Formula  Symmetry  System  Functional  Result
Pd₆CuAl₂  #69  (001) surface plane, t_film = 12.1 Å  r2SCAN+D3(BJ)  surface energy γ 2.10 J m-2
TiMo₃Se₆Te₂  #44  P-on-Se substitution (P_Se) (next to 3 Mo), substitution level 1/12  r2SCAN+D3(BJ)  energy of substitution 1.19 eV
RbGaSbH  #156  (112̄0) surface plane, t_film = 6.5 Å  HSE06 hybrid DFT  theoretical minimum direct energy gap 1.663 eV
PdGaAl  #107  -  HSE06 hybrid DFT  density of states N(E) averaged over approximately EF ± 0.2 eV 0.191 states/eV per atom; average vF 12.55 10⁵ m/s